Simulation summary

Compound & Symmetry & Method & Remark & Volume [A^3/atom] \\
\hline
HgAg$_{2}$GeS$_{2}$Te$_{2}$ & Fmm2, No. 42 & SevenNet-0 (machine-learned potential) & doubtful: it relaxed to a cell whose proportions differ from the given one's by over 8% & 28.4 \\
AuLiS$_{2}$ & C2/m, No. 12 & AM05 & - & 19.4 \\
CuTa$_{2}$O$_{6}$ (copper(II) tantalate) & P$\bar{1}$, No. 2 & HSE06 hybrid DFT & not the ground state & 12.6 \\
Ir$_{4}$RuY$_{5}$ & P4/mmm, No. 123 & PET-MAD-S 1.6 (machine-learned potential) & - & 19.8 \\
Ca4CoNi3O4 & Fmmm & DFT (PBEsol) & - & 14.1 \\
NbAu6Ni & P4/mmm & PET-OMat-S (machine-learned potential) & - & 17.1 \\
Ag$_{5}$PtNi$_{3}$ & Imm2, No. 44 & EAM (force field) & - & 15.0 \\
SnGePb6 & P-42m & r2SCAN meta-GGA & - & 38.6 \\
SrMg4Ga2 & Cmmm & PET-OMAD-S (machine-learned potential) & - & 23.4 \\
Mg$_{4}$S$_{3}$Te & P$\bar{4}$m2, No. 115 & r2SCAN meta-GGA & - & 25.0 \\
GaAlAg$_{4}$ & Pmc2$_{1}$, No. 26 & r2SCAN meta-GGA & - & 16.7 \\
Mg$_{3}$Te$_{2}$Se & Immm, No. 71 & vdW-DF-cx & - & 24.7 \\